Computed values

## rhombohedral ordered Mg₀.₅Zn₀.₅GeO₃ in R3
MACE-MPA-0 (machine-learned potential) results
shear modulus (Hill average): 72.70 GPa
Young's modulus (Hill average): 189.2 GPa
elastic constant C11: 324.0 GPa
elastic constant C12: 133.6 GPa
elastic constant C13: 74.48 GPa
elastic constant C33: 246.3 GPa

## tetragonal Fe₂Co₃Ni₃ in P4̄m2
PET-OMat-S (machine-learned potential) results
shear modulus (Hill average): 87.05 GPa
Young's modulus (Hill average): 224.0 GPa
elastic constant C11: 235.6 GPa
elastic constant C12: 135.6 GPa
elastic constant C13: 149.3 GPa
elastic constant C33: 237.7 GPa

## trigonal HfZr₂W₃N₆ in P3
PET-MAD-S 1.6 (machine-learned potential) results
shear modulus (Hill average): 155.8 GPa
Young's modulus (Hill average): 395.0 GPa
highest zone-centre vibration of the computed cell: 715.6 cm⁻¹
energy of mixing from HfWN2 and ZrWN2 in the P-6 structure: -4.242 meV/atom
Poisson's ratio (Hill average): 0.268
longitudinal speed of sound in a polycrystal: 6.450 km/s

## monoclinic Al₅InP₃As₃ in Pm
PET-OMAD-S (machine-learned potential) results
shear modulus (Hill average): 35.85 GPa
Young's modulus (Hill average): 92.20 GPa
highest zone-centre vibration of the computed cell: 427.0 cm⁻¹
energy of mixing from In2PAs and Al2PAs in the Pm structure: 11.84 meV/atom
Poisson's ratio (Hill average): 0.286
Vickers hardness (empirical estimate): 5.413 GPa

## monoclinic LaY₅Ta₂O₁₄ in C2/m
MACE-MPA-0 (machine-learned potential) results
shear modulus (Hill average): 55.61 GPa
Young's modulus (Hill average): 145.7 GPa
highest zone-centre vibration of the computed cell: 878.5 cm⁻¹
Poisson's ratio (Hill average): 0.310
longitudinal speed of sound in a polycrystal: 5.616 km/s
transverse speed of sound in a polycrystal: 2.945 km/s

## Ta2NbGe6 in C222
PET-MAD-S 1.6 (machine-learned potential) results
shear modulus (Hill average): 115.6 GPa
Young's modulus (Hill average): 271.9 GPa
highest zone-centre vibration of the computed cell: 252.3 cm⁻¹
energy of mixing from TaGe2 and NbGe2 in the P6222 structure: -0.584 meV/atom

## Ni3PtAs8 in R-3
PET-OMat-S (machine-learned potential) results
shear modulus (Hill average): 53.56 GPa
Young's modulus (Hill average): 139.4 GPa
highest zone-centre vibration of the computed cell: 264.6 cm⁻¹
energy of mixing from PtAs2 and NiAs2 in the Pa-3 structure: 15.16 meV/atom
Poisson's ratio (Hill average): 0.301
longitudinal speed of sound in a polycrystal: 4.851 km/s

## orthorhombic ordered Ga₀.₅Al₀.₅N in Pmn2₁
PET-OMAD-S (machine-learned potential) results
shear modulus (Hill average): 106.8 GPa
Young's modulus (Hill average): 269.6 GPa
Poisson's ratio (Hill average): 0.263
Vickers hardness (empirical estimate): 16.12 GPa
longitudinal speed of sound in a polycrystal: 8.365 km/s
transverse speed of sound in a polycrystal: 4.746 km/s

## rhombohedral NaSc₃HgSb₃As in R3m
PET-OMat-S (machine-learned potential) results
shear modulus (Hill average): 10.73 GPa
Young's modulus (Hill average): 29.38 GPa
highest zone-centre vibration of the computed cell: 261.4 cm⁻¹
energy of mixing from NaSc3HgSb4 and NaSc3HgAs4 in the P-43m structure: -3.448 meV/atom

## hexagonal aluminum nitride (AlN) in P6̄m2
r2SCAN+rVV10 results
shear modulus (Hill average): 53.94 GPa
Young's modulus (Hill average): 138.8 GPa
elastic constant C11: 438.0 GPa
elastic constant C12: 288.0 GPa
elastic constant C13: 32.08 GPa
elastic constant C33: 36.73 GPa
lab value: AlN (P63mc): shear modulus 130 GPa; AlN (hexagonal, P63mc): Young's modulus 345 GPa

## cubic ordered TiPtSi₀.₂₅Ge₀.₇₅ in P4̄3m
MACE-MPA-0 (machine-learned potential) results
shear modulus (Hill average): 56.98 GPa
Young's modulus (Hill average): 153.4 GPa
highest zone-centre vibration of the computed cell: 320.7 cm⁻¹
energy of mixing from TiPtGe and TiPtSi in the F-43m structure: -1.332 meV/atom
Poisson's ratio (Hill average): 0.346
longitudinal speed of sound in a polycrystal: 5.050 km/s

## monoclinic Ge₃SSeTe in Cm
MACE-MPA-0 (machine-learned potential) results
shear modulus (Hill average): 16.24 GPa
Young's modulus (Hill average): 41.36 GPa
Poisson's ratio (Hill average): 0.273
longitudinal speed of sound in a polycrystal: 3.218 km/s
transverse speed of sound in a polycrystal: 1.798 km/s
elastic Debye temperature: 203.4 K